Sb3V3N8 (space group R3), Ge substituting for N (next to 3 V), 1 in 16 | PBE | substitution energy: 1.75 eV
EuGa4 (space group I4/mmm) | PBEsol (remark: doubtful) | density of states within about 0.4 eV of the Fermi level: 0.610 states/eV per atom | spin polarisation near the Fermi level: 58.63 %
C, F substituting for C in a sheet, 1 in 32 | HSE06+D3(BJ) (remark: doubtful) | work function: 4.95 eV
Cd6Zn4S6Te3Se (space group P1) | PET-OMAD-S (machine-learned potential) | volume: 25.1 Å³ per atom